Crystal & System & Theory & Remark & O-H stretching frequency in the harmonic approximation [1/cm] & d(O–H) [Å] & H Bader charge [e] \\
\hline
interstitial H in non-crystalline In-Ga oxide of metal ratio In:Ga = 1:5 & in charge state +1, bonded as H–O(In)3 with O–In distances 2.17, 2.30, 2.40 Å, next O 2.32 Å from H & DFT (r2SCAN) & a learned potential made the glass; this method's wavenumbers just missed their lab check & 3680 & 0.969 & 0.59 \\
low-density a-InGaZnO$_4$ (4.75 g/cm³) with interstitial H & q = -1, hydroxyl with O–Ga = 1.92 Å and O–In = 2.21 Å, next O at 1.8 Å from H & DFT (r2SCAN) & a learned potential made the glass; this method's wavenumbers just missed their lab check & 3201 & 0.992 & 0.62 \\